## Ta3Al2C2 [#166]
DFT-r2SCAN results
total magnetic moment per atom: 0.0 μB/atom

## Li6O2Te [Fd-3m]
DFT-r2SCAN results
total magnetic moment per atom: 0.0 μB/atom

## Na2Ta3N4 [#194]
DFT-r2SCAN results
remark: the magnetic order is undecided
total magnetic moment per atom: 0.1 μB/atom

## vanadium monosulfide [#1]
r²SCAN+rVV10 results
total magnetic moment per atom: 0.0 μB/atom

## ZrSn3O8 [#47]
DFT-r2SCAN results
total magnetic moment per atom: 0.0 μB/atom

## KNaLa2V2O8 [#99]
DFT-r2SCAN results
total magnetic moment per atom: 0.0 μB/atom

## Sc3Ni6Si2 [#229]
DFT-PBEsol results
total magnetic moment per atom: 0.0 μB/atom

## Ti4Ta2PtAu3C4 [#166]
DFT-r2SCAN results
total magnetic moment per atom: 0.0 μB/atom

## CrSi2P4 [R3m]
DFT-r2SCAN results
total magnetic moment per atom: 0.0 μB/atom

## Ba2LaYPd4 [#6]
DFT-r2SCAN results
total magnetic moment per atom: 0.0 μB/atom

## scandium borate [#63]
DFT-r2SCAN results
total magnetic moment per atom: 0.0 μB/atom

## BaSrAsF [P-1]
DFT-r2SCAN results
total magnetic moment per atom: 0.0 μB/atom

## MgSn3Si2Te8 [#166]
r²SCAN+rVV10 results
total magnetic moment per atom: 0.0 μB/atom

## RaBa(O2)2 [#12]
r²SCAN+rVV10 results
total magnetic moment per atom: 0.0 μB/atom

## CaLaCe2Al3SiO12 [C2/c]
r²SCAN+U results
remark: the magnetic order is undecided
total magnetic moment per atom: 0.1 μB/atom

## tetragonal bismuth oxychloride [#129]
r²SCAN+D4 results
total magnetic moment per atom: 0.0 μB/atom